Calculated properties

Compound & Space group & Theory & Remark & Heat of formation [eV/atom] & measured \\
\hline
Ag$_2$SrBaTe$_2$F$_2$ & P4mm & PET-MAD-S 1.6 (machine-learned potential) & - & -2.2 & - \\
Mg2ScAg & F-43m & rev-vdW-DF2 & - & -0.1 & - \\
Ru$_2$BaO$_6$ & P$\bar{3}$1m & SevenNet-l3i5 (machine-learned potential) & - & -1.4 & - \\
Sn$_2$SiGe$_2$ & R3m & PBEsol & - & 0.1 & - \\
GeSi$_3$ & I$\bar{4}$2d & WC & doubtful: it includes the strain energy of another functional's geometry & 0.0 & - \\
Na$_2$KSbO$_4$ & I$\bar{4}$2m & r2SCAN & - & -1.8 & - \\
Cu$_2$MgSiSeTe$_3$ & Cm & r2SCAN & - & -0.4 & - \\
Sn$_2$InAg & P4/mmm & r²SCAN+SOC & - & 0.1 & - \\
AlCuRuNb & F$\bar{4}$3m & PBEsol & - & -0.3 & - \\
Heusler InFeCo$_2$ & - & PBEsol & - & 0.1 & - \\
Pb4SeS2Te & Pmmm & LDA & doubtful: it includes the strain energy of another functional's geometry & -0.5 & - \\
Ti$_3$SO$_5$ & P31m & r²SCAN+rVV10 & doubtful: it includes the strain energy of another functional's geometry & -3.0 & - \\
Zn6SeS5 & P-62m & PBEsol & - & -0.5 & - \\
HgCd$_3$Se$_3$Te & Cm & HSE06 & - & -0.6 & - \\
NbSe & P63/mmc & LDA & - & -0.7 & - \\
MgGeS3 & R-3 & r2SCAN & - & -0.8 & - \\
HgCPN & P2$_1$/m & r²SCAN+rVV10 & - & 0.3 & - \\
Al$_2$Mg$_2$Se$_3$Te$_2$ & P$\bar{3}$m1 & r²SCAN+D3(BJ) & - & -1.0 & - \\
BaCaSr4In2O2 & I4/mmm & SCAN+rVV10 & - & -1.5 & - \\
GeSe & I4/m & optPBE-vdW & - & -0.2 & GeSe (Pnma): formation enthalpy = -50.3 kJ/mol (298.15 K, fluorine combustion calorimetry) \\
ZnNaAs & P4/nmm & PBEsol & - & -0.4 & - \\
La$_3$N$_2$S & P$\bar{3}$m1 & HSE06 & - & -1.7 & - \\
ZrGe$_2$S$_2$Se$_4$ & C2 & r²SCAN+rVV10 & doubtful: it relaxed to a cell whose proportions differ from the given one's by over 8% & -0.6 & - \\
Zn$_2$Pt$_2$Ba & I4/mmm & AM05 & - & -0.5 & - \\